Q: What does RPBE//rev-vdW-DF2 give for WOF₄ on the Si-terminated tetragonal WSi₂(112) surface at an initial F coverage of 14.5 atoms/nm² (1.24 nm² cell) (remark: the same calculation in rev-vdW-DF2 missed its lab check on clean surfaces; the surface itself rearranges; the layer has a lower arrangement that the search missed; may include a further rebuilding of the surface)?
A: The adsorption energy (negative if bound) is 0.16 eV.